First-principles data

Crystal, Space group, System, Functional, Result
MgTi2O4, Fd-3m, +1.2% uniaxial strain along [111], GFN1-xTB (tight binding), volume per atom 9.3 Å³ per atom
Co16FeMo, C2/m, -, DFT (PBEsol), magnetic moment 1.35 μB/atom
ZnGaNO, Pca21, -, PBE0, calculated band-gap energy 3.32 eV
C5Nb2Si2Zr, P3m1, "P3m1 chemical order, 10% hetero-pairs", PET-OMat-S (machine-learned potential), E_f 0.02 eV atom⁻¹